First-principles data

crystal & system & method & remark & result \\
\hline
amorphous SiO2 with 4.1 OH per nm² & reaction [C4H12NSi]* + Mo(CO)6 → [C4H12NSi]Mo(CO)5* + CO at a full inhibitor layer of bis(dimethylamino)dimethylsilane (bound by SiMe2(NMe2)2 + H* → SiC4H12N* + C2H7N; 2.1 per nm²), 1.45 nm² cell & ωB97M-V//r2SCAN+rVV10 & not checked against measurements; one patch of a glass that a learned potential made; the slab has a lower form & ΔE$_{TS}$ (vs. separated reactants) 1.05 eV; activation energy from the adsorbed state 1.65 eV; ΔE$_r$ for forming the adsorbed products from the non-interacting reactants 0.14 eV; reaction energy from the separated reactants to the separated products 0.15 eV \\
Si$_4$O$_5$N$_2$ (amorphous) & reaction Si-O + HF → Si-F + H-O of one molecule with one Si-O bond, 3-bond average, typical sites & PBE0-D3(BJ) on r2SCAN+rVV10 geometries & barely checked against measurements; a learned potential made the glass; probably about 0.2 eV too low, to judge by coupled cluster on molecules; at some sites the attacked bond doesn't fully break; at some sites a higher saddle may lie on the way & ΔE‡ (relative to the separated gas molecule and glass) 1.20 eV; activation energy relative to the molecule's lowest-energy state next to the bond 1.54 eV \\
amorphous HfO2 with 6.7 OH per nm² & reaction Hf(NMe2)4 → HfC8H24N4(H)* (in which the surface's O-H bond parts, with what it took from the surface in brackets; Hf(NMe2)4 = tetrakis(dimethylamido)hafnium) at a full inhibitor layer of bis(dimethylamino)dimethylsilane (bound by SiMe2(NMe2)2 + H* → SiC4H12N* + C2H7N; 1.7 per nm²), less one molecule per cell,, 1.19 nm² cell & rev-vdW-DF2//r2SCAN+rVV10 & not checked against measurements; one patch of a glass that a learned potential made; other bonds change too & ΔE$_{TS}$ (vs. separated reactants) -1.08 eV; change in transition-state energy due to the inhibitor (inhibited − uninhibited, most favorable site on each) 0.79 eV; ΔE$_r$ for forming the adsorbed products from the non-interacting reactants -2.69 eV \\
CaMgSi$_2$O$_6$ (amorphous) & reaction Ca-O + H2O → Ca-OH + H-O of one molecule with one Ca-O bond, at one 2.36 Å bond picked as typical, with the attacked Ca bonded to 6 O, and the leaving O to 1 Si, 1 Mg and 1 Ca at angles of 104° and 129° to the bond & rev-vdW-DF2 on r2SCAN+rVV10 geometries & barely checked against measurements; a learned potential made the glass; other bonds change too; probably about 0.2 eV too low, to judge by coupled cluster on molecules; the search is unsure in glasses with a metal; the attacked bond doesn't fully break & ΔE‡ (relative to the separated gas molecule and glass) 1.06 eV; activation energy relative to the molecule's lowest-energy state next to the bond 1.91 eV \\
Ru (0001), bare & reaction Hf(NMe2)4 → C8H23HfN4* + H* (by C-H scission; Hf(NMe2)4 = tetrakis(dimethylamido)hafnium) at a full inhibitor layer of 1-hexyne (bound by BuCCH → C6H9* + ½ H2; 6.3 per nm²), less one molecule per cell,, 1.57 nm² supercell & optB88-vdW//r2SCAN+rVV10 & not checked against measurements; from a constrained structure, not a true saddle & ΔE$_{TS}$ (vs. separated reactants) 3.51 eV; activation energy from the adsorbed state 4.30 eV; change in transition-state energy due to the inhibitor (inhibited − uninhibited, most favorable site on each) 6.24 eV \\
amorphous Ta2O5 & reaction Ta-O + H2O → Ta-OH + H-O of one molecule with one Ta-O bond, at one 2.07 Å bond picked as typical, with the attacked Ta bonded to 6 O, and the leaving O to 3 Ta at angles of 106° and 106° to the bond & r2SCAN+rVV10 & barely checked against measurements; a learned potential made the glass; other bonds change too; probably about 0.2 eV too low, to judge by coupled cluster on molecules; the search is unsure in glasses with a metal; the attacked bond doesn't fully break & ΔE‡ (relative to the separated gas molecule and glass) 1.04 eV; activation energy relative to the molecule's lowest-energy state next to the bond 0.94 eV \\
amorphous ZrO2 & reaction Zr-O + H2O → Zr-OH + H-O of one molecule with one Zr-O bond, at one 2.02 Å bond picked as typical, with the attacked Zr bonded to 7 O, and the leaving O to 3 Zr at angles of 107° and 145° to the bond & PBE0-D3(BJ) on r2SCAN+rVV10 geometries & barely checked against measurements; a learned potential made the glass; other bonds change too; probably about 0.2 eV too low, to judge by coupled cluster on molecules; the search is unsure in glasses with a metal; the attacked bond doesn't fully break & ΔE‡ (relative to the separated gas molecule and glass) 1.27 eV \\
Zr$_2$Al$_2$O$_7$ (amorphous) & reaction Al-O + NH3 → Al-NH2 + H-O of one molecule with one Al-O bond, minimum over the sampled bonds of this type & rev-vdW-DF2 on r2SCAN+rVV10 geometries & barely checked against measurements; a learned potential made the glass; probably about 0.2 eV too low, to judge by coupled cluster on molecules; the search is unsure in glasses with a metal; the attacked bond doesn't fully break & ΔE‡ (relative to the separated gas molecule and glass) 1.17 eV \\
bare Cu(111) & reaction HfCl4 → HfCl3* + Cl* at a full inhibitor layer of pyridine (bound by pyridine → C5H4N* + ½ H2; 4.7 per nm²), less one molecule per cell,, 1.48 nm² cell & optB88-vdW//r2SCAN+rVV10 & not checked against measurements; the inhibitors move aside, over an unknown barrier; the top may be a constrained point on the way into the layer & ΔE$_{TS}$ (vs. separated reactants) -0.69 eV; change in transition-state energy due to the inhibitor (inhibited − uninhibited, most favorable site on each) 0.01 eV \\
amorphous SiOC (9 at.% C, no H, modeled as Si$_{42}$C$_{10}$O$_{64}$) & reaction Si-O + HF → Si-F + H-O of one molecule with one Si-O bond, for a single site chosen for its low-energy product, bond length 1.68 Å, the Si under attack bound to 3 O and 1 C and the departing O to 2 Si at 125° to that bond & rev-vdW-DF2 on r2SCAN+rVV10 geometries & barely checked against measurements; the glass is a bond-switching model; probably about 0.2 eV too low, to judge by coupled cluster on molecules & ΔE‡ (relative to the separated gas molecule and glass) 0.10 eV; activation energy relative to the molecule's lowest-energy state next to the bond 0.48 eV \\
H-terminated Si(100)-(2×1), one H per surface dimer atom & reaction Si-H* + Ru(PhEt)(Et-chd) → Si-Ru(Et-chd)(PhEt·H)* (Ru(PhEt)(Et-chd) = (1-ethyl-1,4-cyclohexadiene)(ethylbenzene)ruthenium), 1.18 nm² supercell & ωB97M-V//r2SCAN+rVV10 & r2SCAN+rVV10 missed its lab check on barriers; a higher saddle may lie on the way; a lower path may exist; crowded by its periodic images & ΔE$_{TS}$ (vs. separated reactants) 0.38 eV \\
W (110), bare & reaction Hf(NMe2)4 → Hf(NMe2)3* + NMe2* (Hf(NMe2)4 = tetrakis(dimethylamido)hafnium) at a full inhibitor layer of butylphosphonic acid (bound by BuPO3H2 → PC4H10O3* + ½ H2; 5.4 per nm²), 1.48 nm² supercell & r2SCAN+rVV10 & not checked against measurements; a structure isn't fully relaxed; a surface atom is drawn up, over an unknown barrier; from a constrained structure, not a true saddle; its electronic state is in doubt; the inhibitors move aside, over an unknown barrier & ΔE$_{TS}$ (vs. separated reactants) 11.47 eV; activation energy from the adsorbed state 12.16 eV; change in transition-state energy due to the inhibitor (inhibited − uninhibited, most favorable site on each) 15.06 eV \\